RPBE ΔSCF on r²SCAN+rVV10 geometries predicts that a Si atom (bonded to 2 C and 2 Cl) of gaseous dichlorodimethylsilane (SiMe2Cl2) (isolated molecule) has a Si 2p3/2 CEBE (vs. vacuum, calibrated to one measured line) of 107.90 eV and a Si 2p3/2 binding energy shift relative to Si bonded to 4 H in gas-phase SiH4 of 0.80 eV.

CCSD(T)//ωB97X-D3(BJ) predicts that the MoF3Cl + F⁻ channel of DEA to gaseous MoF4Cl (remark: not checked against measurements; some of this molecule's thresholds have a large triples correction) has a thermodynamic energy threshold E_thr at 0 K of 0.54 eV.